DFT results

Crystal, Symmetry, Method, Mean distance from the C site to its 4 nearest neighbours [Å]
C3Si5, Pm, DFT (PBE), 1.900
GeC₂O₆, C2, DFT (PBE), 1.406
CSi₁₁, C2, r2SCAN meta-GGA, 1.971